DFT-r2SCAN run on Zr₃TaC₂N₂ (space group R3̄m, No. 166), (112̄0) face, 8.0 Å thick layer finished: work function Φ = 2.90 eV
BEEF-vdW run on Au5In2Sb2 (space group P-3m1), (10-11) surface, 13.7 Å film finished: work function Φ = 4.68 eV
DFT-r2SCAN run on Ni2CuIn2, (11-20) film, about 8 Å thick (on the ordered crystal's own axes), with Ag for the outermost In finished: work function Φ = 4.38 eV
r²SCAN+D3(BJ) run on TaMoSe₄ (space group Pmma, No. 51), freestanding sheet, 1L finished: work function Φ = 5.60 eV
DFT (LDA) run on TaV₂Ru (space group F4̄3m, No. 216), (1 1 0) face, 4.3 Å thick layer finished: work function Φ = 4.36 eV
optB88-vdW run on ScRhPtIn (space group I-4m2), (100) surface, 10.7 Å film finished: work function Φ = 4.19 eV
DFT-PBEsol run on BaRh₂In₅, thin film exposing the (010) face, ~8 Å thick, indexed on the ordered crystal's axes, outermost In replaced by Ga finished: work function Φ = 3.90 eV
r²SCAN+rVV10 run on Rh₃NiGa₂ (space group P4/mmm, No. 123), (1 1 0) face, 8.4 Å thick layer finished: work function Φ = 4.81 eV